compound, case, method, remark, desorption energy of the etch product [eV]
amorphous HfOF2, "reaction Hf(C2H5)4* → Hf vacancy + Hf(C2H5)4(g) at a top Hf atom (originally bonded to 6 F), 1.39 nm² surface cell", rev-vdW-DF2//r2SCAN+rVV10, not checked against measurements; one site of one small amorphous model, 1.70
fluorine-terminated rutile SnO2(110) at 9.3 F nm⁻², "reaction Sn(CF3COO)* + 3 F* → Sn vacancy + SnF3(CF3COO)(g) at a top Sn atom (originally bonded to 5 O and 1 F), 1.29 nm² surface cell", r2SCAN+rVV10, not checked against measurements; sensitive to the slab's thickness, 5.78
(001) surface of SnF4, "reaction Sn(CO)* + 4 F* → Sn vacancy + SnF4(CO)(g) at a top Sn atom (originally bonded to 6 F), 1.65 nm² surface cell", r2SCAN+rVV10, not checked against measurements; a state may be metastable, 3.96
CrF3(01-12) at its fivefold site, "reaction CrCl* + 2 F* → Cr vacancy + CrF2Cl(g) at a top Cr atom (originally bonded to 5 F), 1.27 nm² cell", rev-vdW-DF2//r2SCAN+rVV10, not checked against measurements; a state may be metastable; includes a rearrangement of the surface; its electronic state is in doubt, 4.81